Computed values

Compound & System & Theory & Remark & Result \\
\hline
amorphous phase of In-Ga-Zn-O with 1:4:1 cation stoichiometry & O atom (bonded to 3 Ga; 3.06 Å from the defect) at an O vacancy holding one H (charge -1; as H on metal; the missing O was bonded to 1 In and 3 Ga; nearest metals Ga at 1.8 Å, Ga at 2.0 Å, In at 2.5 Å, Ga at 2.5 Å and Ga at 3.1 Å) & LAK on r²SCAN geometries & such values missed their lab check; a learned potential made the glass; metals trap two of the electrons, and in HSE06 such forms are almost never as stable as charge +1 & nuclear quadrupole coupling constant C_Q of ¹⁷O 4.15 MHz \\
Mg,W co-doped antipolar orthorhombic Pbca ZrO2 with 6.25% Mg and 6.25% W on the cation sites & cell and ions relaxed to zero stress, single Zr28Mg2W2O64 SQS cell & r²SCAN+rVV10 & not checked against measurements & shortest edge length of the pseudo-cubic unit cell 5.010 angstrom; intermediate axis length of the pseudocubic unit cell 5.068 angstrom; pseudocubic long-axis length 5.236 angstrom \\